DFT results

Ag<sub>2</sub>Cs<sub>3</sub>Cl<sub>3</sub>Br<sub>2</sub> in I4/mmm, no. 139 was studied in r²SCAN, where its volume equals 37.2 Å³/atom.